(001) Zr4Co2In4Sn surface in P2/m, terminated by a half-occupied layer of Sn, with ZrIn beneath
functional: r2SCAN
outward displacement of the outermost Sn atoms relative to the slab centre: -0.01 Å

(021) ScCoSi2 surface in Cmcm, Sc-terminated, with Si beneath
functional: r2SCAN
outward displacement of the outermost Sc atoms relative to the slab centre: -0.06 Å

(103) TbAu2Si2 surface in I4/mmm, Au-terminated, with Si beneath
functional: r2SCAN
outward displacement of the outermost Au atoms relative to the slab centre: -0.33 Å

(10-1) Au3F8 surface in P21/c, F-terminated, with AuF2 beneath
functional: r²SCAN+rVV10
outward displacement of the outermost F atoms relative to the slab centre: -0.05 Å

(100) K2VO2F3 surface in Pnma, terminated by 2 O, with K, F, V and KF beneath
functional: r2SCAN
outward displacement of the outermost O atoms relative to the slab centre: -0.03 Å

(116) In2AlSb3 surface in I-4m2, In2AlSb3-terminated, with In2AlSb3 beneath
functional: r²SCAN+rVV10
outward displacement of the outermost In atoms relative to the slab centre: -0.50 Å
outward displacement of the outermost Al atoms relative to the slab centre: -0.62 Å

(0001) Ca4Ag3Sn surface in R-3m, terminated by a half-occupied layer of Ag, with Ca, Ag, Ca and Sn beneath
functional: r2SCAN
outward displacement of the outermost Ag atoms relative to the slab centre: -0.44 Å

delafossite AgAlO2 in R-3m, (11-20) surface, ending in AgAlO2 over AgAlO2
functional: r2SCAN
outward displacement of the outermost O atoms relative to the slab centre: 0.04 Å
outward displacement of the outermost Al atoms relative to the slab centre: -0.27 Å
outward displacement of the outermost Ag atoms relative to the slab centre: 0.12 Å

(001) EuC2 surface in I4/mmm, C-terminated, with Eu beneath
functional: r2SCAN
outward displacement of the outermost C atoms relative to the slab centre: -0.05 Å

(001) YBiO4 surface in P2/c, terminated by a half-occupied layer of O, with a half-occupied layer of O, O and YBi beneath
functional: r2SCAN
outward displacement of the outermost O atoms relative to the slab centre: -0.40 Å

Sc2PdAg in P4/mmm, (102) surface, ending in Sc2PdAg over Sc2PdAg
functional: r2SCAN
outward displacement of the outermost Sc atoms relative to the slab centre: 0.02 Å
outward displacement of the outermost Pd atoms relative to the slab centre: -0.37 Å
outward displacement of the outermost Ag atoms relative to the slab centre: -0.04 Å

(010) NaAlO2 surface in Pna21, O-terminated, with NaAl beneath
functional: r2SCAN
outward displacement of the outermost O atoms relative to the slab centre: -0.10 Å

(010) LaI3 surface in Cmcm, I-terminated, with 2 I beneath
functional: r²SCAN+rVV10
outward displacement of the outermost I atoms relative to the slab centre: 0.01 Å

(011) SrAg2Al5 surface in Immm, terminated by a half-occupied layer of Sr, with Al beneath
functional: r2SCAN
outward displacement of the outermost Sr atoms relative to the slab centre: -0.21 Å

(010) Ag2SnTeS2 surface in Imm2, Ag-terminated, with S beneath
functional: r²SCAN+rVV10
outward displacement of the outermost Ag atoms relative to the slab centre: -0.59 Å

(010) YAlGe surface in Cmcm, terminated by a half-occupied layer of Al, with Ge beneath
functional: r2SCAN
outward displacement of the outermost Al atoms relative to the slab centre: -0.40 Å

(10-11) Y2PTe surface in P63/mmc, terminated by a half-occupied layer of P, with Te beneath
functional: r²SCAN+rVV10
outward displacement of the outermost P atoms relative to the slab centre: -0.14 Å

(130) BaAgScSe2S surface in Cmcm, Ag-terminated, with BaS beneath
functional: r2SCAN
outward displacement of the outermost Ag atoms relative to the slab centre: -0.17 Å

(100) Ba2PdP3 surface in P21/c, Ba-terminated, with 2 P beneath
functional: r²SCAN+rVV10
outward displacement of the outermost Ba atoms relative to the slab centre: -0.12 Å

(010) ordered In0.25Ga0.75N surface in Cm, InGa3N4-terminated, with InGa3N4 beneath
functional: r2SCAN
outward displacement of the outermost In atoms relative to the slab centre: 0.06 Å

(010) CuSn2Sb3 surface in Cc, Sb-terminated, with CuSnSb beneath
functional: r²SCAN+rVV10
outward displacement of the outermost Sb atoms relative to the slab centre: 0.06 Å

(01-12) ilmenite-type AgBiO3 surface, O-terminated, with O and Ag beneath
functional: r2SCAN
outward displacement of the outermost O atoms relative to the slab centre: 0.40 Å

(100) C5H9Cl5MoNO2 surface in P21, H-terminated, with H, a half-occupied layer of H, 2 C, a half-occupied layer of H, OH and Cl beneath
functional: r²SCAN+rVV10
outward displacement of the outermost H atoms relative to the slab centre: -0.14 Å

(110) ordered Zr0.25Ti0.75N surface in Pm-3m, terminated by a half-occupied layer of Ti2N2, with ZrTiN2 beneath
functional: r2SCAN
outward displacement of the outermost Ti atoms relative to the slab centre: -0.32 Å
outward displacement of the outermost N atoms relative to the slab centre: -0.09 Å

(11-1) CaNbF6 surface in C2/m, F-terminated, with CaNbF4 beneath
functional: r2SCAN
outward displacement of the outermost F atoms relative to the slab centre: -0.02 Å

(0001) YZnGe surface in P63/mmc, terminated by a half-occupied layer of Y, with Ge beneath
functional: r2SCAN
outward displacement of the outermost Y atoms relative to the slab centre: -0.36 Å

(0001) Pr5Sn3 surface in P63/mcm, terminated by a half-occupied layer of Pr, with Pr3Sn3 beneath
functional: r2SCAN
outward displacement of the outermost Pr atoms relative to the slab centre: -0.20 Å

MnAu in P4/mmm, (100) surface, ending in half a plane of Au over Mn
functional: r2SCAN
outward displacement of the outermost Au atoms relative to the slab centre: -0.12 Å

(110) NiSi2 surface in Cmce, Si-terminated, with Ni beneath
functional: r2SCAN
outward displacement of the outermost Si atoms relative to the slab centre: 0.03 Å

(010) ordered Ga1.75Al0.25O3 surface in P-1, O-terminated, with Ga, O and Ga beneath
functional: r2SCAN
outward displacement of the outermost O atoms relative to the slab centre: 0.05 Å

(100) C8HN4O2Rb surface in P21/c, OH-terminated, with RbCN2 beneath
functional: r²SCAN+rVV10
outward displacement of the outermost H atoms relative to the slab centre: -0.04 Å
outward displacement of the outermost O atoms relative to the slab centre: 0.05 Å

TlSe-type InGaTe2 in I4/mcm, (110) surface, ending in half a plane of In over Te
functional: r²SCAN+rVV10
outward displacement of the outermost In atoms relative to the slab centre: -0.40 Å